- Mo13Cr3 [No. 38]: r2SCAN calculated bandgap 0.00 eV
- Sc2NpPuO8 [No. 65]: HSE06 calculated bandgap 2.70 eV